DFT (PBE) predicts that GeZnO2 [P3m1] has an electron effective mass m* of 0.36 m_0.
DFT (r2SCAN) gives CLYC (cesium lithium yttrium chloride) (+2% uniaxial strain along [110]) an electron effective mass m* of 1.45 m_0.